Computed values

crystal	space group	functional	net moment [μB/atom]
ThTe	P63/mmc	r²SCAN	0.00
PtZnGe	P4_2/mmc, No. 131	r²SCAN	0.00
Ba3Bi2ZrO9	P3c1, No. 158	r²SCAN	0.00
LuCuSi	P6_3/mmc, No. 194	r²SCAN	0.00
BaIn2Sb2	R3m, No. 160	r²SCAN+rVV10	0.00
AcRhC	P4_2/mmc, No. 131	GGA-PBEsol	0.00
Cs2K2HgS2	P3m1, No. 156	r²SCAN+rVV10	0.00
RaPd2As2	P4/mmm, No. 123	r²SCAN	0.00
BaAg2Au2Sb2	R-3m, No. 166	r²SCAN	0.00
CaNb2O6	C2/m, No. 12	r²SCAN+rVV10	0.00
CaZnAs4	F222, No. 22	r²SCAN	0.00
Rb2Pd3Te4	Fddd, No. 70	r²SCAN	0.00